formula & symmetry & case & functional & remark & outward displacement from the bulk site [Å] & lateral displacement from the bulk site [Å] & Bader charge [e] & shortest Al-Al distance [Å] & atomic magnetic moment [μB] \\
\hline
Ti2AlC(11-20) surface & No. 194 & MAX-phase structure, 12.2 Å slab, relaxed in the 1×1 cell, cut between atomic planes 1.53 Å apart, with Ti, Al and C outermost on both sides, for the Al atom 0.49 Å below the outermost atom & r²SCAN & may depend on the slab's thickness; r2SCAN probably overstates the clean faces' magnetism & -0.52 & 0.32 & -0.80 & 2.7 & 0.01 \\